Compound, Space group, Case, Functional, Directionally averaged tensile surface stress [N/m]
KCaN3H6, "P2_1/c, No. 14", "(010) face, top layer H, then KNH3", DFT-r2SCAN, 0.2
CdAg2GeTe2Se2, "C2, No. 5", "(100) face, top layer a half-occupied layer of Ag, then Te", r2SCAN+rVV10, 0.3
Ga6Co5, "Immm, No. 71", "(011) face, top layer Ga, then Co and Ga", DFT-r2SCAN, 1.0
NbTaO5, "Cc, No. 9", "(010) face, top layer 2 O, then O", DFT-r2SCAN, 2.4
omeiite (OsAs2), "Pnnm, No. 58", "(101) face, top layer As, then Os", DFT-r2SCAN, 0.4
Y3Rh2Si3, Cmcm, "(010) surface, ending in 2 Y over 2 Si", DFT-r2SCAN, 1.8
Pd3V2, "I4/mmm, No. 139", "(001) face, top layer Pd, then V", DFT-r2SCAN, 0.9
ErMn2, P63/mmc, "(10-10) surface, ending in Er2Mn over Mn", DFT-r2SCAN, 1.4
InPtEr, "P-62m, No. 189", "(10-10) face, top layer Er, then Pt", DFT-r2SCAN, 1.1
Al3Cu2Ca2, "C2/m, No. 12", "(20-1) face, top layer a half-occupied layer of Ca, then Al", DFT-r2SCAN, 1.0
HfBa2Te2S2, "I4/mmm, No. 139", "(210) face, top layer HfBa2Te2S2, then HfBa2Te2S2", r2SCAN+rVV10, 0.4
Sb2Te2S, "Pnma, No. 62", "(110) face, top layer Te, then Te, Sb and Sb", r2SCAN+rVV10, 0.3
Sc3SeS2, "Immm, No. 71", "(010) face, top layer Sc3SeS2, then Sc3SeS2", DFT-r2SCAN, 2.5
CdMgTe2, "Pmn2_1, No. 31", "(110) face, top layer CdMgTe2, then CdMgTe2", r2SCAN+rVV10, 0.2
ε-diiron nitride, "P-31m, No. 162", "(10-10) face, top layer a half-occupied layer of Fe2N, then Fe2N and Fe2N", DFT-r2SCAN, 1.0
Pd4Se, "P-42_1c, No. 114", "(001) face, top layer a half-occupied layer of Se, then 2 Pd", DFT-r2SCAN, 1.5